Simulation summary

## La$_{2}$MoO$_{6}$ (I$\bar{4}$2m, no. 121)
the RPA on two polymorphs results
random phase approximation correction to the energy above the starting structure: 0.0 meV atom⁻¹
E$_{RPA}$ − E$_{RPA}$(start): 0.0 meV atom⁻¹
lowering of the energy above the initial structure by the random-phase approximation (RPA): 0.0 meV atom⁻¹

## CaC2-type barium acetylide
the RPA on two polymorphs results
random phase approximation correction to the energy above the starting structure: 0.0 meV atom⁻¹
E$_{RPA}$ − E$_{RPA}$(start): 0.0 meV atom⁻¹
lowering of the energy above the initial structure by the random-phase approximation (RPA): 0.0 meV atom⁻¹

## brookite (titania)
the RPA on two polymorphs results
random phase approximation correction to the energy above the starting structure: 0.0 meV atom⁻¹
E$_{RPA}$ − E$_{RPA}$(start): 0.0 meV atom⁻¹

## orthorhombic NbO(PO4) (Pnma)
the RPA on two polymorphs results
random phase approximation correction to the energy above the starting structure: 0.0 meV atom⁻¹
E$_{RPA}$ − E$_{RPA}$(start): 0.0 meV atom⁻¹